DFT results

[DFT-r2SCAN] Al3 Co2 Pt1 (P4/mmm): bulk modulus K = 202 GPa
[DFT-r2SCAN] Al4 Ba2 Cu1 Pt1 (Amm2): bulk modulus K = 54 GPa
[CHGNet 0.3.0 (machine-learned potential)] MgNi2TaO6 (R3): bulk modulus K = 101 GPa
[PBEsol+D3] indium monosulfide (InS) (P-3m1): bulk modulus K = 35 GPa
[PBEsol+D3] Be1 Rb1 Sb1 (P6_3/mmc): bulk modulus K = 32 GPa
[DFT-PBEsol] In1 K1 S1 (Cmcm): bulk modulus K = 31 GPa
[rVV10] Mo1 Nb2 S8 W1 (Pmm2): bulk modulus K = 55 GPa
[PET-MAD-S 1.6 (machine-learned potential)] Cu2 Sc2 Sn1 (P4/mbm): bulk modulus K = 81 GPa
[DFT-r2SCAN] Ag1 Au1 K2 O2 (C2/m): bulk modulus K = 16 GPa
[EAM (force field)] Co1 Fe1 Pd1 Pt1 (Pmmm): bulk modulus K = 209 GPa
[MACE-MPA-0 (machine-learned potential)] Be1 Mg3 N2 O1 (P4/mmm): bulk modulus K = 149 GPa
[SevenNet-0 (machine-learned potential)] Co1 Mn3 V2 (R-3m): bulk modulus K = 241 GPa
[PET-MAD-S 1.6 (machine-learned potential)] Mo3 W4 (I4/mmm): bulk modulus K = 216 GPa
[DFT-PBEsol] MnP-type WP (Pnma): bulk modulus K = 243 GPa
[HISS] Bi3 In4 Sb1 (I4mm) (remark: doubtful: it relaxed to a cell whose proportions differ from the given one's by over 8%): bulk modulus K = 30 GPa
[SevenNet-l3i5 (machine-learned potential)] MnRhTe (F-43m): bulk modulus K = 118 GPa
[EAM (force field)] Co3NiCu2 (Amm2): bulk modulus K = 162 GPa
[PET-MAD-S 1.6 (machine-learned potential)] Ag1 F1 La1 Sb1 (P4/nmm): bulk modulus K = 74 GPa
[DFT-r2SCAN] Ga1 In1 N2 Y4 (P-6m2): bulk modulus K = 93 GPa
[MACE-MPA-0 (machine-learned potential)] Pd8 Ta1 Zr1 (Cmmm): bulk modulus K = 157 GPa
[DFT-PBEsol] B2 In1 N4 Sc1 (P4/mmm): bulk modulus K = 215 GPa
[vdW-DF-C09] ZrRuFeGe (F-43m): bulk modulus K = 197 GPa
[PET-OMAD-S (machine-learned potential)] Sr2SnPtO6 (Fm-3m): bulk modulus K = 162 GPa
[vdW-DF2] Hg1 Li2 Se4 Si1 (I-42m): bulk modulus K = 31 GPa
[DFT-PBEsol] Co2 Ge1 Si1 Sr1 (I4mm): bulk modulus K = 88 GPa
[PET-OMat-S+D3(BJ) (machine-learned potential)] Al1 Au1 Br1 I3 (P1): bulk modulus K = 11 GPa
[PET-OMat-S (machine-learned potential)] Co3 Fe1 Ni4 (Cm): bulk modulus K = 173 GPa
[MACE-MPA-0 (machine-learned potential)] TaMoCo5Pt (P4/mmm): bulk modulus K = 248 GPa
[SevenNet-0+D3(BJ) (machine-learned potential)] Br6 Pd1 Se2 (P-1) (remark: doubtful: it relaxed to a cell whose proportions differ from the given one's by over 8%): bulk modulus K = 8 GPa
[MACE-MPA-0+D3(BJ) (machine-learned potential)] Au1 S3 Sr1 Y1 (C2/m): bulk modulus K = 64 GPa
[MACE-MPA-0 (machine-learned potential)] Al2 Cu3 Ni2 Ti3 (Pm): bulk modulus K = 130 GPa
[CHGNet 0.3.0 (machine-learned potential)] Fe3 Ni1 O6 (Cmmm) (remark: not the ground state): bulk modulus K = 172 GPa